Computed values

r2SCAN+rVV10 gives PrAsTe (Pnma) an average QTAIM atomic volume of Pr of 20.6 Å3, an average QTAIM atomic volume of As of 25.8 Å3 and an average QTAIM atomic volume of Te of 36.4 Å3.